Computed values

Crystal & Case & Functional & Remark & Lower bound on the orders of magnitude by which uptake is faster on Cu(111) than on SiO$_2$ at 150 °C & Lower bound on the orders of magnitude by which uptake is faster on Cu(111) than on SiO$_2$ at 250 °C & Upper bound for the uptake rate on Cu(111) relative to that on SiO$_2$, as log10, at 150 °C & Upper bound for the uptake rate on Cu(111) relative to that on SiO$_2$, as log10, at 250 °C \\
\hline
Cu(111) (clean) vs. a-SiO$_2$ (4.1 OH nm⁻²) & initial uptake of (cyclopentadienyl)tris(dimethylamido)hafnium after the inhibitor hexanethiol (100 Pa; a full layer wherever it stays), precursor at 10 Pa & transition-state theory on rev-vdW-DF2//r²SCAN+rVV10 (no better than guessing on published processes) & this method missed its lab check on sticking probabilities; first steps on ideal surfaces, not a film's selectivity; one patch of a glass that a learned potential made; the limits are for a further step that takes 1 s or no time; the slab has a lower form; this approach missed its lab check on selectivity; uptake on Cu(111) is rough & -51.8 & -43.7 & -42.5 & -35.6 \\